DFT results

Formula  Symmetry  Case  Functional  Remark  Result
Ti4CN3  Pm-3m, #221  -  DFT (r2SCAN)  -  bulk modulus 290 GPa
CuAg  P4/nmm, #129  Co in an interstitial position (Co_i)  DFT (r2SCAN)  -  change of the cell's net moment with one Co atom added 1.91 μB
MnPd2  Pnma, #62  -  DFT (r2SCAN)  -  net moment 0.00 μB/atom
Y15Ag16ScSe32  P1, #1  -  hybrid DFT (HSE06)  -  density 5.86 g/cm³; energy above competing phases 9 meV/atom
AgSn2Se3  C2/m, #12  (131)-oriented surface  r²SCAN+rVV10  -  work function 4.62 eV
MnRu6Si5  P-3m1, #164  -  DFT (r2SCAN)  -  largest atomic moment 3.58 μB; magnetisation 0.31 T; size of the spin polarisation at Fermi level 33 %; lead of parallel spins over the best other order 18 meV per magnetic atom
AlSiCN  Pmn21, #31  -  HSE06+D3  -  calculated band gap 4.09 eV
Li2In2GeSe6  Cc, #9  (110)-oriented surface  DFT (r2SCAN)  perhaps lowered by a distortion  surface energy 0.32 J/m2